Simulation summary

gas-phase reaction B(CH2Ph)Cl2 → BCl2 + CH2Ph by a collision-limit estimate on ωB97M(2)//PBE0-D3(BJ) (remark: not checked against measurements) → log10 of an upper bound on the high-pressure rate constant in s⁻¹ (200 °C) -23.9, log10 of an upper bound on the high-pressure rate constant in s⁻¹ (300 °C) -16.2, log10 of an upper bound on the high-pressure rate constant in s⁻¹ (400 °C) -10.9
gas-phase reaction PbF2 → PbF + F by a collision-limit estimate on PBE0-D3(BJ) (remark: not checked against measurements; spin-orbit coupling is treated only roughly) → log10 of an upper bound on the high-pressure rate constant in s⁻¹ (200 °C) -30.3, log10 of an upper bound on the high-pressure rate constant in s⁻¹ (300 °C) -22.2, log10 of an upper bound on the high-pressure rate constant in s⁻¹ (400 °C) -16.5
the gas-phase reaction Pt(PMe3)2 → Pt(PMe3) + PMe3 by a collision-limit estimate on ωB97M-V//PBE0-D3(BJ) (remark: not checked against measurements) → log10 of an upper bound on the high-pressure rate constant in s⁻¹ (200 °C) -4.9, log10 of an upper bound on the high-pressure rate constant in s⁻¹ (300 °C) -0.8, log10 of an upper bound on the high-pressure rate constant in s⁻¹ (400 °C) 2.1
gas-phase reaction Ir(thd)(cod) → Ir(thd) + cod, cod: 1,5-cyclooctadiene, thd: 2,2,6,6-tetramethyl-3,5-heptanedionato by a collision-limit estimate on ωB97M(2)//PBE0-D3(BJ) (remark: not checked against measurements) → log10 of an upper bound on the high-pressure rate constant in s⁻¹ (200 °C) -35.9, log10 of an upper bound on the high-pressure rate constant in s⁻¹ (300 °C) -25.9, log10 of an upper bound on the high-pressure rate constant in s⁻¹ (400 °C) -19.0